crystal & space group & system & theory & result \\
\hline
MgTi$_{6}$In & Fm$\bar{3}$m & - & GGA-PBEsol & formation energy from the elements 0.0 eV atom⁻¹ \\
La$_{6}$Y$_{5}$ScO$_{18}$ & P2$_{1}$/c & - & r²SCAN & modulus of elasticity in shear 67 GPa; Young's modulus of elasticity 174 GPa \\
Ru2ZrGe & Fm-3m & - & r2SCAN+rVV10 & ρ 10.07 g/cm³; formation energy with respect to competing phases -22 meV per atom; cohesive energy per atom 6.53 eV atom⁻¹ \\
MgRuN2 & Pna21 & (001) surface & r²SCAN & surface energy γ 1.2 J/m2 \\
Ge2SeS & P21 & - & r2SCAN+rVV10 & atomic volume 25 Å³ per atom \\
CoTi$_{4}$I$_{3}$ & Amm2 & - & r2SCAN, from the Fermi surface & mean plasma frequency 1.13 eV \\
LaB & R$\bar{3}$m & - & r2SCAN+rVV10 & atomic volume 20 Å³ per atom \\
TlBiO$_{2}$ & C2/c & - & r²SCAN & bulk modulus B$_{0}$ 19 GPa \\
Rh$_{4}$Cd$_{3}$Pb & Im$\bar{3}$m & - & GGA-PBEsol & formation energy from the elements -0.1 eV atom⁻¹ \\
ScZr$_{4}$C$_{4}$O & I4/mmm & - & r²SCAN & bulk modulus B$_{0}$ 220 GPa \\
Cu$_{3}$SnO$_{4}$ & C2/m & - & r2SCAN+U & modulus of elasticity in shear 36 GPa; Young's modulus of elasticity 96 GPa \\
HgTi2O5 & P-1 & (01-1) surface & r²SCAN & surface energy γ 0.6 J/m2 \\